Simulation summary

Within r2SCAN meta-GGA, Sr5N2S2 (C2/m) (remark: without LO-TO splitting) is found to have a top zone-centre optical mode of 381 cm-1.

Within DFT (PBEsol), Y2PoTe (P4/mmm, #123) is found to have a mean atomic volume of 29.3 Å^3/atom.

Within DFT-LDA, the (11-20) surface of Ag3Cu2Al2 (R3m) (5.6 Å film) (remark: doubtful) is found to have an electronic DOS in a window of about ±0.2 eV centered on the Fermi energy of 0.309 states/eV per atom.

A neutral Pd vacancy (site 1 of 5) in HfPd14Ag (P4/mmm) (32-atom cell, from the pure elements) was studied in HSE06 hybrid DFT (remark: doubtful: it includes the strain energy of another functional's geometry), where its formation enthalpy equals 1.65 eV.

Within r2SCAN meta-GGA, Ru4IrNiAl6 (P4mm, #99) is found to have a lattice parameter along the a axis of 2.979 angstrom and a unit cell dimension c of 17.65 angstrom.

Within HSE06 hybrid DFT, the (001) surface plane of W4AlSe8 (F-43m, #216) (15.2 Å thin film) is found to have a vacuum work function of 4.67 eV.

Within HSE06 hybrid DFT, Ba substituting for La (12-fold site) in La2Sn5 (P2/m) (1 in 8) is found to have an electronic DOS in a window of about ±0.4 eV centered on the Fermi energy of 0.411 states/eV per atom.

A Sn substitutional on Pd in Pd2In3 (P-3m1, #164) (sublattice concentration 1/12) was studied in BEEF-vdW (remark: doubtful), where its electronic DOS in a window of about ±0.4 eV centered on the Fermi energy equals 0.273 states/eV per atom.